DFT results

ZnGaAlTe₄ (space group I4̄)
functional: r²SCAN
formation energy from the elements: -0.52 eV per atom

AlAsO₃ (space group R3̄)
functional: r2SCAN+rVV10
formation energy from the elements: -2.34 eV per atom

NbReSi (space group Pnma), non-spin-polarized
functional: r²SCAN
formation energy from the elements: -0.47 eV per atom

Fe₅Pt₃ (space group P4/mmm)
functional: r²SCAN
formation energy from the elements: -0.26 eV per atom

Co2GaSn (space group Fm-3m)
functional: r²SCAN
formation energy from the elements: 0.06 eV per atom

In₈TcAs₇S₃₂ (space group I4̄)
functional: r²SCAN
formation energy from the elements: -0.32 eV per atom

full-Heusler Rh₂FeSn (space group Fm3̄m)
functional: r²SCAN
formation energy from the elements: -0.33 eV per atom

Ba₈PtO₂ (space group C2/m)
functional: r²SCAN
formation energy from the elements: -1.10 eV per atom

Ag₂Zn₃ (space group C2/m)
functional: r²SCAN
formation energy from the elements: -0.02 eV per atom

Ag₇Cd₅Si₄S₁₆ (space group P1), non-spin-polarized
functional: r2SCANh
formation energy from the elements: -0.58 eV per atom

Cu₃AsTe₄ (space group Cm)
functional: r2SCAN+rVV10
formation energy from the elements: 0.07 eV per atom

Sc₂Cd₃Si (space group Pmc2₁)
functional: r²SCAN
formation energy from the elements: -0.29 eV per atom

CaNbO₄ (space group P2₁/c)
functional: HSE
formation energy from the elements: -2.69 eV per atom

Sr₄Ir₆O₁₉ (space group I23)
functional: GGA-PBEsol
formation energy from the elements: -1.49 eV per atom

pyrochlore Y2Hf2O7 (space group Fd-3m)
functional: HSE
formation energy from the elements: -3.67 eV per atom

ZnGe₂O₅ (space group Cmcm)
functional: HSE
formation energy from the elements: -1.58 eV per atom

Ba₈CoNb₇O₂₈ (space group Cm)
functional: r²SCAN
formation energy from the elements: -2.89 eV per atom

KCdGe (space group P2₁/c)
functional: r²SCAN
formation energy from the elements: -0.13 eV per atom

Mg₂Mn₂Ta₂O₉ (space group P3̄c1)
functional: r²SCAN
formation energy from the elements: -2.81 eV per atom

BaCu₂S₂ (space group Pnma)
functional: r²SCAN
formation energy from the elements: -1.12 eV per atom

Ba₃MgNb₂O₉ (space group P3̄m1)
functional: r²SCAN
formation energy from the elements: -3.23 eV per atom

Zn₂Mn₂Nb₂O₉ (space group P3̄c1)
functional: r²SCAN
formation energy from the elements: -2.31 eV per atom

T′-La2CuO4 (space group I4/mmm)
functional: r²SCAN
formation energy from the elements: -2.87 eV per atom

Cu₁₆Fe₈IrSi₇Se₃₂ (space group C2)
functional: r²SCAN
formation energy from the elements: -0.34 eV per atom